Calculated properties

In3P2As (space group P-4m2), P-4m2 configuration, 22% heteroatomic pairs
functional: DFT (LDA)
remark: doubtful: it includes the strain energy of another functional's geometry
energy relative to the P-4m2 order with 44% unlike pairs: -0.433 meV/atom